Calculated properties

rev-vdW-DF2 predicts that a supported Pt_5 cluster on NH₂- and NH-covered β-Si₃N₄(101̄0) (4.5 and 4.5 per nm², respectively) (lowest-energy geometry found, no chemical reaction with the support) (remark: the same calculation in r2SCAN+rVV10 missed its lab check; may include a change of the surface itself; a lower flat form between the capping groups may have been missed; the program warned about an electronic state; the flat form isn't level) has a mean adsorption energy per atom relative to free atoms (positive = exothermic) of 4.19 eV.
HSE06+D3(BJ)//r²SCAN+rVV10 gives Bi_4 on unpassivated Ge(100) p(2×2) (buckled-dimer reconstruction) (lowest-energy geometry found, no chemical reaction with the support) (remark: the same calculation in r2SCAN+rVV10 missed its lab check) a mean adsorption energy per atom relative to free atoms (positive = exothermic) of 3.16 eV and a reaction energy for dissociation into adsorbed fragments of 2 and 2 atoms of 0.08 eV.